Calculated properties

Crystal	System	Method	Remark	Result
H-terminated Si(110) (apart from the reaction site)	band of the Si-H stretch of SiH bonded to Ge and two Si (one mode per cell) at the reacting site after the step SiH2Cl2(g) → SiH2Cl* + Cl* (at two bonded surface atoms (bare Ge and bare Ge)), cell area 1.3 nm²	GGA-PBEsol	not checked against measurements; the product may have lower forms	infrared intensity (per cell, field normal to the surface) 1.5 km/mol
hydrogen-terminated germanium (100)-(2×1) with one hydrogen atom at each end of every dimer	band of the antisymmetric C-H stretch of CH3 bonded to N (6 modes per cell) at the reacting site after the step Ge-H* + Hf(NEtMe)4 → Ge-Hf(NEtMe)3* + HNEtMe, cell area 1.3 nm²	GGA-PBEsol	not checked against measurements; the product may have lower forms	infrared intensity (per cell, field normal to the surface) 23 km/mol
hydroxylated m-HfO₂(1̄11) (per nm²: 2.3 terminal OH, 2.3 μ-OH, 2.3 H₂O)	band of the torsion of OH bonded to Hf (3 modes per cell), cell area 1.3 nm²	r²SCAN+rVV10	not checked against measurements	infrared intensity (per cell, field normal to the surface) 2.0 km/mol
amorphous SiO2 with 4.1 OH per nm²	band of the bend of SiH bonded to two Cl and O (the lower in wavenumber of 2 such; one mode per cell) at the reacting site before the step O-SiHCl2* + H2O → O-SiHCl(OH)* + HCl (earlier: SiHCl3 binds at O-H and loses Cl as HCl), 1.5 nm² cell	GGA-PBEsol	not checked against measurements; one small patch, and a learned potential made the glass; rough, from few k-points	infrared intensity (per cell, summed over both in-plane directions) 100 km/mol
β-Si₃N₄(0001) with surface densities of 6.0 nm⁻² for NH₂ and 6.0 nm⁻² for NH	band of the twist of NH2 bonded to two Si (mixed with the Mo-N stretch of N bonded to Mo and Si; the higher in wavenumber of 2 such; one mode per cell) at the reacting site after the step N-MoF5* + N2H4 → N-MoF4(NHNH2)* + HF (earlier: MoF6 binds at N-H and loses F as HF; one surface proton had also moved), cell area 1.5 nm²	GGA-PBEsol	not checked against measurements; the product may have lower forms; rough, from few k-points	infrared intensity (per cell, summed over both in-plane directions) 230 km/mol
AlN(101̄0) with NH₂ and H coadsorbed one per site on all first-layer Al and N atoms respectively	band of the scissor of NH2 bonded to Al (2 modes per cell) at the reacting site after the step N-H* + Hf(NMe2)4 → N-Hf(NMe2)3* + HNMe2, cell area 0.9 nm²	r²SCAN+rVV10	not checked against measurements; noisy force constants; the product may have lower forms	infrared intensity (per cell, field normal to the surface) 17 km/mol